Simulation summary

scalar-relativistic LDA gives an isolated pair of neutral Co and W atoms (lowest electronic state found, relative to the separate atoms) (remark: not checked against measurements; lacks spin-orbit coupling, which matters here) an interaction potential at an internuclear distance of 1.6 Å of -1.277 eV, an interaction potential at an internuclear distance of 1.8 Å of -4.209 eV and an interaction potential at an internuclear distance of 2 Å of -4.526 eV.